DFT results

formula; symmetry; case; theory; calculated band gap [eV]
GaIn2P3; P3m1; using the In2GaAs3 cell parameters; r2SCAN+D4; 0.49
GeSiO4; P63; at 3 GPa; WC; 4.31